| formula | symmetry | system | theory | remark | surface energy [J/m^2] |
|---|---|---|---|---|---|
| Sc5Bi | Cmmm | (100) face, 4.5 Å thick film | GAM | doubtful: it includes the strain energy of another functional's geometry | 1.2 |
| MoNi5 | P-62m | (10-10) surface, 3.8 Å film | DFT-LDA | doubtful: it includes the strain energy of another functional's geometry | 3.2 |
| CoCu | R-3m | (11-20) surface, 6.2 Å film | r2SCAN+rVV10 | - | 2.5 |
| MoPt2Cu | P4/mmm | (110) face, 5.8 Å thick film | PET-OMat-S (machine-learned potential) | - | 2.3 |
| Ti2GaC | R3m | (11-20) face, 9.1 Å thick film | DFT (r2SCAN) | - | 2.4 |
| Hf2CSn | R3m | (11-20) face, 6.6 Å thick film | DFT (r2SCAN) | - | 2.2 |
| CsThS2F | P2_1/m | (010) face, 8.4 Å thick film | DFT (PBEsol) | - | 0.6 |
| L12 TiRh3 | - | (111) face, 8.8 Å thick film | hybrid DFT (HSE06) | doubtful: it includes the strain energy of another functional's geometry | 2.3 |
| Ca3Al2Si2 | Immm | (100) face, 10.2 Å thick film | DFT (r2SCAN) | - | 1.2 |
| Cs4RuO4 | I4/m | (100) surface, 8.5 Å film | MACE-MPA-0 (machine-learned potential) | not the ground state | 0.2 |
| Y5Cu4Ga | P4/mmm | (110) face, 4.9 Å thick film | DFT (r2SCAN) | - | 1.1 |
| Pb2CdSnTe4 | R3m | (11-20) face, 6.7 Å thick film | hybrid DFT (HSE06) | - | 0.3 |
| WMnNi2 | I4/mmm | (100) surface, 7.1 Å film | PET-OMat-S (machine-learned potential) | - | 2.6 |
| MgCuAs | P3m1 | (11-20) face, 4.1 Å thick film | DFT (PBEsol) | - | 0.8 |
| FrScSe2 | P6_3/mmc | (11-20) face, 6.0 Å thick film | r2SCAN+D3(BJ)+SOC | doubtful: it includes the strain energy of another functional's geometry | 0.6 |
| Nb4Au | C2/m | (100) face, 20.2 Å thick film | DFT-LDA | doubtful: it includes the strain energy of another functional's geometry | 3.5 |
| Mg2CdHgSe4 | Cm | (010) face, 4.3 Å thick film | DFT (r2SCAN) | - | 0.3 |
| Ti5C4O | Immm | (001) face, 7.6 Å thick film | r2SCAN+rVV10 | - | 3.9 |
| LaZrNbN3 | P2_1/m | (010) face, 9.9 Å thick film | PET-OMAD-S (machine-learned potential) | - | 1.8 |
| Ga3PAs2 | Cc | (010) face, 5.9 Å thick film | DFT (PBEsol) | - | 0.8 |
| Mg3Y3Pt2Al | P-62m | (10-10) surface, 19.3 Å film | hybrid DFT (HSE06) | doubtful: it includes the strain energy of another functional's geometry | 1.2 |
| Sc2Te3 | R-3 | (11-20) face, 10.6 Å thick film | vdW-DF-cx | doubtful: it includes the strain energy of another functional's geometry | 0.7 |
| Au2ZnAl2 | Pmmn | (010) face, 10.8 Å thick film | SOGGA | doubtful: it includes the strain energy of another functional's geometry | 1.2 |
| NaRaIrH6 | F-43m | (110) face, 11.2 Å thick film | DFT (PBEsol) | - | 0.4 |